Calculated properties

r2SCAN with spin–orbit coupling run on La3AuSnS7 in P63, no. 173 finished: r2SCAN Eg w/ SOC = 2.19 eV
r2SCAN with spin–orbit coupling run on LaAg3(CN)6·3H2O in P63/mcm finished: r2SCAN Eg w/ SOC = 2.44 eV
r2SCAN with spin–orbit coupling run on Ca3MgSi2O8 in C2/c, no. 15 finished: r2SCAN Eg w/ SOC = 5.77 eV
r2SCAN with spin–orbit coupling run on Sr4PtO6 in R-3c, no. 167 finished: r2SCAN Eg w/ SOC = 2.62 eV